According to r2SCAN, a self-trapped electron in SnB4O7 (space group Pmn21) has a level depth from the CBM (E_CBM − E) of 1.71 eV, a lattice distortion energy of 1.71 eV and a migration barrier of 0.00 eV.
At the r2SCAN+rVV10 level, a self-localized electron in monoclinic Mg4SnSe6 (space group Cc) shows a level depth from the CBM (E_CBM − E) of 0.93 eV and a lattice distortion energy of 0.93 eV.